DFT results

Within HISS, the H interstitial at the SiO2/Si0.5Ge0.5(001) interface (Si0.5Ge0.5 strained to Si) (4.0 Å into the Si0.5Ge0.5 from interface 2, bonded to 2 Si at charge +1, bonded to 1 Si at charge -1) (remark: one site in one model; a metastable level in HSE06; the same calculation in HSE06 missed its lab check) is found to have a transition level above valence band of Si0.5Ge0.5 (0/-1) of 0.40 eV.